1. OH-terminated amorphous SiO2 (4.1 OH nm⁻²), reaction Ru(chd)(CO)3 → Ru(chd)(CO)2* + CO (Ru(chd)(CO)3 = tricarbonyl(1,3-cyclohexadiene)ruthenium) at a full inhibitor layer of (dimethylamino)trimethylsilane (bound by SiMe3(NMe2) + H* → SiC3H9* + C2H7N; 2.8 per nm²), A = 1.45 nm², P = 10 Pa: transition-state theory on optB88-vdW//r2SCAN+rVV10 (remark: not checked against measurements; a product has no bond to the surface, and might desorb; from a constrained structure, not a true saddle; one patch of a glass that a learned potential made; the slab has a lower form; with estimated vibrations) log10 of the net rate per site in s⁻¹ at 150 °C, for this reaction in the absence of competing ones -16.3, log10 of the net rate per site in s⁻¹ at 250 °C, for this reaction in the absence of competing ones -13.2, log10 of the net rate per site in s⁻¹ at 350 °C, for this reaction in the absence of competing ones -11.1